DFT results

| Compound | Space group | System | Theory | Remark | Result |
|---|---|---|---|---|---|
| Mg2SnGeAs4 | I-4 | - | HSE06 | - | volume 26.2 Å³/atom |
| MoP2 | Cmc21, orthorhombic | -0.5% uniaxial strain along [100] | r²SCAN | - | volume 14.7 Å³/atom |
| GeCl3 | R-3 | - | optB88-vdW | without LO-TO splitting | highest zone-center phonon 399 cm-1 |
| palmierite-type Ba3V2O8 | - | - | GGA-PBEsol | without LO-TO splitting | highest zone-center phonon 861 cm-1 |
| Li2BiSbSe4 | P2/m, monoclinic | - | GGA-PBEsol | without LO-TO splitting | highest zone-center phonon 239 cm-1 |
| MoAl | Pm-3m, cubic | - | LDA | - | volume 14.6 Å³/atom |
| Al2S2Se | I41md | - | GGA-PBEsol | - | elastic Debye temperature 306.1 K |
| GeSiC2 | R3m, rhombohedral | -1% uniaxial strain along [0001] | SOGGA11 | - | volume 11.4 Å³/atom |
| BaSr2O3 | Immm, orthorhombic | - | MS1 | doubtful | hole mass (harmonic mean over directions) 1.412 m_e |
| BaCaF4 | I41/amd, tetragonal | - | r²SCAN | doubtful | hole mass (harmonic mean over directions) 3.226 m_e |
| AgCaYF6 | P3 | - | PET-MAD-S 1.6 (machine-learned potential) | - | shear modulus (Hill average) 39.60 GPa; Young's modulus (Hill average) 104.2 GPa; elastic constant C11 139.2 GPa; elastic constant C12 72.31 GPa; elastic constant C13 66.14 GPa; elastic constant C33 161.7 GPa |
| LiRh2Ga | Fm-3m | - | GGA-PBEsol | - | lowest optical phonon at the zone centre (negative if imaginary) 158.1 cm⁻¹ |